Calculated properties

Na2TeO4 in P21/c, no. 14 by DFT-r2SCAN => nearest-neighbour Te–O distance 1.83 Å, nearest-neighbour Na–O distance 2.24 Å